First-principles data

GeSi2 [Imma, no. 74], +1% uniaxial strain along [010]
functional: HSE
calculated smallest direct gap: 1.496 eV